B1 lead sulfide was studied in derived from the RPA on a second structure type (on r2SCAN's orbitals), where its magnitude of the RPA total-energy difference relative to the zincblende (B3) phase equals 316 meV atom⁻¹.